First-principles data

C14H8S2 (P2_1/c) (P = 4 GPa) was studied in rVV10, where its calculated band gap equals 2.03 eV.
HgAg2SiSTe3 (Cm) was studied in PBEsol, where its calculated band gap equals 0.31 eV.
Within r2SCAN+SOC, C4H12I4N2 (P-1) (P = 4 GPa) is found to have a calculated band gap of 1.67 eV.
NiTaSi2 (Cmcm) was studied in r2SCAN+rVV10, where its calculated band gap equals 0.00 eV.
Within r2SCAN+rVV10, Mo3W4 (R-3m) is found to have a calculated band gap of 0.00 eV.
Within r2SCAN, Al10Ru2NbTaTi2 (I4/mmm) is found to have a calculated band gap of 0.00 eV.
Within LDA, ZrSrTeO6 (P312) (P = 3 GPa) is found to have a calculated band gap of 2.84 eV.
Within LDA, Zr2S3 (C2/m) is found to have a calculated band gap of 0.00 eV.
Within DSH, ZrHfSi2O8 (P-42m) (using the HfZrTi2O8 cell parameters) is found to have a calculated band gap of 3.20 eV.
Na2AlGaS4 (C2) was studied in DD-r2SCANH, where its calculated band gap equals 4.72 eV.
Within HSE06, NiCoRu6Mo4 (Cm) ([001] axis strained uniaxially by +1.5%) is found to have a calculated band gap of 0.00 eV.
Within PBEsol, NbTi2SiGe5 (C2) is found to have a calculated band gap of 0.00 eV.
TaNiPt (C2/m) (at 6 GPa) was studied in HSE06, where its calculated band gap equals 0.00 eV.
Within HSE06, Si4CSn3 (Cm) (P = 1 GPa) is found to have a calculated band gap of 0.00 eV.
WTiSi2 (Pmn21) (-2.4% biaxial strain in the (010) plane) was studied in PBEsol, where its calculated band gap equals 0.00 eV.
Within HSE12, Pt9FeW2 (P4/mmm) is found to have a calculated band gap of 0.00 eV.